As measured, HgCr2Se4 (Fd-3m) has a Debye temperature of 540 K (spinel, high temperature range). Within SCAN, spinel HgCr2Se4 is found to have a longitudinal speed of sound of 4.13 km/s, a transverse speed of sound of 2.09 km/s and a Debye temperature of 245 K.